First-principles data

(0001)-oriented corundum-type In₂S₃ surface, t_film = 8.7 Å
functional: LDA
E_vac − E_CBM: 5.31 eV

Ta₂NiS₅ in Cmcm, no. 63, atomically thin sheet, 1-layer slab
functional: PBE+D3(BJ)
electron work function: 5.49 eV

ordered AgAlSe₀.₅S₁.₅ in C2, no. 5
functional: LDA
ΔH_f: -0.80 eV per atom

galena (PbS) in Fm3̄m, no. 225, (001) face, t_film = 12.0 Å
functional: PBE
⟨d_NN⟩: 2.757 angstrom
slab thickness between the outermost nuclei: 8.923 angstrom
minimum distance between any two atoms: 2.750 angstrom

ordered GeS₀.₅Te₀.₅ in Cm, no. 8, In_Ge (site 1 of 2), sublattice concentration 1/18
functional: PBE
calculated largest energy gap near the Fermi level: 0.223 eV
calculated E_gap (HOMO-LUMO): 0.000 eV

Li2O in Fm-3m
functional: PBEsol
static dielectric constant ε_0: 7.5
experiment: static permittivity 8.8 (polycrystal, 298 K)

ordered InSe₀.₇₅S₀.₂₅ in C2/m, no. 12, atomically thin sheet, 1-layer slab
functional: r²SCAN+D4
remark: doubtful
E_vac − E_CBM: 4.26 eV

(010)-oriented ordered Ga₀.₇₅Al₀.₂₅As₀.₅P₀.₅ surface in Cm, no. 8, t_film = 5.9 Å
functional: r²SCAN+D3(BJ)-ATM
surface energy σ: 1.01 J m-2

ordered Hf₁.₅Zr₀.₅NbN₃ in P3m1, no. 156, V_N[0] (site 1 of 6), 36-atom host supercell
functional: PBE
electronic density of states near the Fermi level (within about 0.4 eV): 0.345 states/eV per atom

(101̄0)-oriented CrMn₃Te₄ surface in P3̄m1, no. 164, t_film = 3.6 Å
functional: PBEsol
remark: not the ground state
largest local magnetic moment (spin contribution): 3.635 μB

(112̄0)-oriented In₂GaP₂As surface in P3m1, no. 156, t_film = 4.1 Å
functional: PBEsol
calculated electronic band gap: 1.69 eV

Pb2SnS2Te in P3m1
functional: PBE
remark: doubtful: the gap is so narrow that the bands may be inverted
directional harmonic mean hole mass ⟨1/m_h*⟩⁻¹: 0.119 m₀